According to DD-RSH-CAM, interstitial Cu in zinc-blende InSb [F-43m] has a distance between Cu and its nearest neighbor Sb in the +1 charge state of 2.69 Å.
According to r²SCAN+rVV10, chromium-doped wurtzite AlN (4.17% of cation sites) (zero external stress, single Al46Cr2N48 SQS cell, concerted ferroelectric switching via layered hexagonal geometry) (remark: not checked against measurements) has an energy barrier to polarisation reversal, ΔEb of 191.3 meV per formula unit, a ΔE between final and initial polarization states, E_final − E_initial, with dopants kept on their original sites of 0.0 meV per formula unit and a Ps = ΔP/2 along the c axis of 132.7 μC/cm2.
According to harmonic transition-state theory on RPBE//rev-vdW-DF2, the reaction Ni(Me-amd)2* → Ni(CH3NC(CH3)NCH2)(Me-amd)* + H* on Ni-terminated δ-Ni2Si(100) (axes b < a < c) (Me-amd: N,N'-dimethylacetamidinate) has a log10 kf(200 °C) in s⁻¹ of 3.6, a log10 kf(300 °C) in s⁻¹ of 5.2, a log10 kf(400 °C) in s⁻¹ of 6.4, a log10 of the reverse rate constant in s⁻¹ at 300 °C, per site at unit coverages of 5.8 and a log10 of the reactive sticking coefficient at 300 °C of -0.4.
According to B3LYP-D4/C-PCM, the first transition state in the aqueous cleavage of the Si-O bond of SiF3-OB(OH)2 (a cluster model of borosilicate glass) by HF with H3O⁺ (3 further explicit waters, etchant at 1 mol/L, its parts already together, associative path; at this point: Si-F forms and H transfer) has a r(Si–O_leaving) of 1.603 Å, an imaginary frequency magnitude of 92 1/cm, a length of the partially formed Si-F bond of 2.352 Å and a ∠(incoming group···central atom–leaving group) of 81 deg.
At the scalar-relativistic ωB97M-V level, an isolated system of one neutral titanium atom and one neutral zinc atom (lowest-energy electronic solution found, head-on encounter, energy as ECM) (remark: not checked against measurements) shows a classical turning point at 1 eV of 2.184 Å, a classical turning point at 3 eV of 1.890 Å, a classical turning point at 10 eV of 1.551 Å, a classical turning point at 30 eV of 1.253 Å, a classical turning point at 100 eV of 0.967 Å and a classical turning point at 300 eV of 0.728 Å.
According to r²SCAN+rVV10//rev-vdW-DF2, H loss from SiH4* to give SiH3* and H* on the Si-terminated (112) facet of tetragonal-phase MoSi2 already carrying 12.1 O adatoms per nm² (A = 1.24 nm²) (remark: the same calculation in rev-vdW-DF2 missed its lab check on clean surfaces' barriers; the surface itself rearranges; the layer has a lower arrangement that the search missed; the barrier may be too high, as the path starts above the reactants' lowest state; the layer rearranges into a higher form than its reference, and a lower one may exist; may include a further rebuilding of the surface) has a transition-state energy relative to the adsorbed reactant of 0.88 eV and a reverse reaction barrier with respect to separately adsorbed products of 1.44 eV.
According to r²SCAN+rVV10, WF6 on Ir(111) with one fcc-hollow O per four surface Ir atoms in a (2×2) arrangement (intact molecule, surface coverage 0.98 nm^-2) (remark: partly dissociated, with a bond stretched by over 18%; a bond of the surface opens) has a surface deformation energy of 2.03 eV, an E(adsorbate in adsorbed geometry) − E(relaxed free adsorbate) of 5.19 eV, an interaction energy between the distorted adsorbate and distorted surface of -8.20 eV and a nonlocal vdW term of the adsorption energy of -0.48 eV.
According to GGA-PBEsol, the band of the bend of OH bonded to two Hf (the highest in wavenumber of 3 such; one mode per cell) at the reacting site after the step O-H* + MoO2Cl2 → O-MoO2Cl* + HCl on hydroxylated monoclinic HfO2(-111), with 2.3 terminal OH and 2.3 bridging OH per nm² (1.3 nm² cell) (remark: not checked against measurements; the product may have lower forms) has a surface-normal component of the infrared intensity per cell of 0.5 km/mol.